LiMnF4(010) surface (No. 14), film 9.3 angstroms in thickness | DFT (r2SCAN) | E_vac − E_CBM 5.82 eV
Hf2MnAu9 (No. 123) | DFT (LDA) | electronic density of states near the Fermi level (within about 0.4 eV) 0.860 states/eV per atom | degree of spin polarisation around E_F -18.04 % | largest on-site spin moment 4.143 Bohr magnetons
In3Ga3PSb5 (Cm), neutral H interstitial, 36-atom cell, from the pure elements | DFT-PBEsol (remark: doubtful: the k-mesh, or the interpolation on it, may be too coarse) | defect formation energy 0.94 eV
CaRhIrSn2 (No. 129), In on the Sn site (5-fold site), x_In = 25% | DFT-PBEsol | electronic density of states near the Fermi level (within about 0.4 eV) 0.479 states/eV per atom
YAuBi2 (C2/m), In substituting for Au, 1 in 8 | DFT (LDA) | electronic density of states near the Fermi level (within about 0.4 eV) 0.382 states/eV per atom
Cu2SiS3 (No. 36), Te on the S site (next to 3 Cu and 1 Si), 1 of 18 replaced | hybrid DFT (HSE06) | lattice parameter a 11.12 Å | unit cell dimension b 6.470 Å | unit-cell edge length c 6.096 Å | average bond length at the dopant site (4 nearest neighbors) 2.509 Å | relative change in mean atomic volume 2.313 %
Sc3Al5Ir4Co2Ni2 (Pm) | DFT (r2SCAN) | heat of formation -0.84 eV atom⁻¹
K2AgVS4 (Fddd), (010) surface, 6.4 Å film | DFT (r2SCAN) | valence band maximum below the vacuum level 4.91 eV
V2Rh3 (No. 71) | PET-OMAD-S (machine-learned potential) | heat of formation -0.35 eV atom⁻¹
Ta2PtAl3 (No. 194) | revTPSS | electronic density of states near the Fermi level (within about 0.4 eV) 0.379 states/eV per atom
Sc2MoSi2 (No. 127) | DFT-PBEsol | electronic density of states near the Fermi level (within about 0.2 eV) 0.606 states/eV per atom | G_Hill 92.87 GPa | E_VRH 226.6 GPa | second-order elastic constant C11 285.1 GPa | second-order elastic constant C12 89.08 GPa | second-order elastic constant C13 83.08 GPa
Sr3Au2In7 (No. 12) | r2SCAN+rVV10 | electronic density of states near the Fermi level (within about 0.4 eV) 0.401 states/eV per atom